Calculated properties

compound; system; method; remark; E(0/-2) − E_V, with E_V of amorphous Al2O3 [eV]
V_O defect in the interface region of a-Al2O3 on a-SiO2; 2.6 Å into the amorphous Al2O3 from interface 1; r²SCAN; "one site in one model; the glass itself may hold the carrier; includes a wider rearrangement of the stack; the same calculation in HSE06 missed its lab check"; 4.20